Computed values

At the r²SCAN+rVV10 level, the reaction HfCp(NMe2)3 → Hf(C5H5)(NMe2)2* + NMe2* (HfCp(NMe2)3 = (cyclopentadienyl)tris(dimethylamido)hafnium) at a full inhibitor layer of bis(dimethylamino)dimethylsilane (bound by SiMe2(NMe2)2 → SiC4H12N* + C2H6N*; 1.3 per nm²) on bare W(110) (1.48 nm² cell) (remark: an unconfirmed saddle; the inhibitors move aside, over an unknown barrier) shows a reacting Hf-N distance at the transition state of 3.16 Å and a reacting N-W distance at the transition state of 2.32 Å.
According to r²SCAN+rVV10, the reaction HfCp(NMe2)3 → Hf(C5H5)(NMe2)2* + NMe2* (HfCp(NMe2)3 = (cyclopentadienyl)tris(dimethylamido)hafnium) at a full inhibitor layer of methanesulfonic acid (bound by MeSO3H → CH3SO3* + ½ H2; 5.4 per nm²) on bare (111) face of copper (A = 1.48 nm² per cell) (remark: a surface atom is drawn up, over an unknown barrier; an inhibitor lifts off the surface, over an unknown barrier; an unconfirmed saddle; includes a rearrangement of the surface; the inhibitors move aside, over an unknown barrier; the reference layer relaxed to a lower form) has a reacting Hf-N distance at the transition state of 3.87 Å, a reacting Hf-Cu distance at the transition state of 4.11 Å and a reacting N-Cu distance at the transition state of 2.52 Å.